DFT results

RPBE//rev-vdW-DF2 gives MoO2Cl adsorbed on Mo(110) precovered with 8.0 O per nm² (1.12 nm² cell) (remark: the same calculation in rev-vdW-DF2 missed its lab check on clean surfaces; the layer rearranges into a higher form than its reference, and a lower one may exist; an adsorbed state may be short-lived) a change in adsorption energy from the clean surface (positive if weaker) of 1.22 eV. r2SCAN+rVV10 predicts that a C atom (in C2H6N; bonded to 3 H and N; one of 2 alike) of the adsorbed product of the step SiMe3(NMe2) → SiMe3* + NMe2* on bare MgO (100) substrate (coverage = 0.71/nm2) (remark: the product may have lower forms) has a shortest bond length C-H of 1.09 Å, a longest bond length C-H of 1.12 Å, a bond length C-N of 1.44 Å and a height above the adsorbate-free surface's top heavy atom of 2.8 Å. hybrid DFT (HSE06) predicts that a missing molybdenum atom in 2H-molybdenum disulfide [P6_3/mmc] (total spin moment of 0 μB in the 0 charge state and 1 μB in the -1 charge state) (remark: the spin is unsure; may be a broken-symmetry spin state; such barriers missed their lab check, and real ones can be far lower) has a classical capture barrier from the configuration-coordinate curves (hole capture at charge -1) of 0.34 eV and a Marcus capture barrier (hole capture at charge -1) of 0.16 eV. B3LYP-D4/C-PCM with 12 explicit outer waters gives [MoF(H2O)5]2+ (solvent: water) (octahedral structure, 2S + 1 = 4) a mean bond length from Mo to F of 2.016 Å, a mean bond length from Mo to water of 2.158 Å, a number of hydrogen bonds donated to the outer waters of 10 and a number of hydrogen bonds accepted from the outer waters of 4.